First-principles data

| Formula | Space group | observed | Functional | Incompressibility [GPa] |
|---|---|---|---|---|
| LaScO3 | P21/m | - | MACE-MPA-0 (machine-learned potential) | 96 |
| Sn4As3P | Pm-3m | - | PBE+D3(BJ) | 72 |
| KNa | Pm-3m | - | PBEsol | 5 |
| La8SnPb5 | I-4 | - | MACE-MPA-0 (machine-learned potential) | 34 |
| Mg3CdO4 | Pm-3m | - | PBE+D3(BJ) | 146 |
| Y2Sc2InN5 | C2/m | - | PET-OMat-S (machine-learned potential) | 165 |
| ZrGeO4 | Cmmm | ZrGeO4 (I41/a): bulk modulus = 238 GPa | PBEsol | 218 |
| MgZn4S4Se | R3m | - | PET-MAD-S 1.6 (machine-learned potential) | 68 |
| YTaGa6 | I4mm | - | PBE | 83 |
| Mg3ZnO4 | P-43m | - | rigid-ion Morse (force field) | 128 |
| Ca2Si3B | R32 | - | PET-MAD-S 1.6 (machine-learned potential) | 76 |
| SnSi2Ge3N8 | Pm | - | PET-OMat-S+D3(BJ) (machine-learned potential) | 159 |